Simulation summary

gas-phase reaction Ti(NMe2)3(OH) → Ti(NMe2)2(OH) + NMe2 by PBE0-D3(BJ) => length of the Ti-N bond to the dissociating ligand before dissociation 1.894 Å, Σ(Wiberg-Mayer bond orders) to the leaving ligand 0.97, relaxed bond stiffness (inverse compliance) of the bond being cleaved 306 N/m, q_Bader(leaving ligand) in the reactant -0.51 e, De to unrelaxed fragments 352 kJ mol⁻¹
gas-phase reaction Ti(NMe2)3(OEt) → Ti(NMe2)2(OEt) + NMe2 by PBE0-D3(BJ) => length of the Ti-N bond to the dissociating ligand before dissociation 1.897 Å, Σ(Wiberg-Mayer bond orders) to the leaving ligand 0.96, relaxed bond stiffness (inverse compliance) of the bond being cleaved 306 N/m, q_Bader(leaving ligand) in the reactant -0.52 e, De to unrelaxed fragments 356 kJ mol⁻¹
gas-phase reaction Ti(CF3)(NMe2)3 → Ti(CF3)(NMe2)2 + NMe2 by PBE0-D3(BJ) => length of the Ti-N bond to the dissociating ligand before dissociation 1.874 Å, Σ(Wiberg-Mayer bond orders) to the leaving ligand 1.06, relaxed bond stiffness (inverse compliance) of the bond being cleaved 333 N/m, q_Bader(leaving ligand) in the reactant -0.46 e, De to unrelaxed fragments 374 kJ mol⁻¹
gas-phase reaction Ti(NEt2)(OMe)3 → Ti(OMe)3 + NEt2 by PBE0-D3(BJ) => length of the Ti-N bond to the dissociating ligand before dissociation 1.881 Å, Σ(Wiberg-Mayer bond orders) to the leaving ligand 1.01, relaxed bond stiffness (inverse compliance) of the bond being cleaved 331 N/m, q_Bader(leaving ligand) in the reactant -0.47 e, De to unrelaxed fragments 355 kJ mol⁻¹
the gas-phase reaction Ti(NMe2)3(OtBu) → Ti(NMe2)2(OtBu) + NMe2 by PBE0-D3(BJ) => length of the Ti-N bond to the dissociating ligand before dissociation 1.899 Å, Σ(Wiberg-Mayer bond orders) to the leaving ligand 0.96, relaxed bond stiffness (inverse compliance) of the bond being cleaved 307 N/m, q_Bader(leaving ligand) in the reactant -0.52 e, De to unrelaxed fragments 352 kJ mol⁻¹
gas-phase reaction Ti(MeCp)(NMe2)3 → Ti(MeCp)(NMe2)2 + NMe2 by PBE0-D3(BJ) => length of the Ti-N bond to the dissociating ligand before dissociation 1.922 Å, Σ(Wiberg-Mayer bond orders) to the leaving ligand 0.95, relaxed bond stiffness (inverse compliance) of the bond being cleaved 268 N/m, q_Bader(leaving ligand) in the reactant -0.52 e, De to unrelaxed fragments 320 kJ mol⁻¹
gas-phase reaction Ti(NMe2) → Ti + NMe2 by PBE0-D3(BJ) => length of the Ti-N bond to the dissociating ligand before dissociation 1.914 Å, Σ(Wiberg-Mayer bond orders) to the leaving ligand 0.98, relaxed bond stiffness (inverse compliance) of the bond being cleaved 294 N/m, q_Bader(leaving ligand) in the reactant -0.62 e, De to unrelaxed fragments 309 kJ mol⁻¹
gas-phase reaction TiF4(py) → TiF4 + pyridine, py: pyridine by PBE0-D3(BJ) => length of the Ti-N bond to the dissociating ligand before dissociation 2.305 Å, Σ(Wiberg-Mayer bond orders) to the leaving ligand 0.28, relaxed bond stiffness (inverse compliance) of the bond being cleaved 80 N/m, q_Bader(leaving ligand) in the reactant 0.11 e, De to unrelaxed fragments 124 kJ mol⁻¹